DFT results

- Br2 H2 Si1 [C2/c, monoclinic]: r2SCAN+D3(BJ) ⟨d⟩ from the Si site to its 2 NNs 1.469 angstrom
- Bi1 S1 Si1 [C2/m, monoclinic]: r2SCAN+rVV10 ⟨d⟩ from the Si site to its 2 NNs 2.156 angstrom
- Cs4CdZnSi2 [C2/m]: r²SCAN ⟨d⟩ from the Si site to its 2 NNs 2.448 angstrom